- ordered In0.6Al0.4As0.8Sb0.1P0.1 (space group P1, triclinic): PBEsol+D3(BJ) (remark: doubtful: it includes the strain energy of another functional's geometry) mixing enthalpy with respect to Cm In3Al2As4Sb and Cm In3Al2As4P 1.509 meV atom⁻¹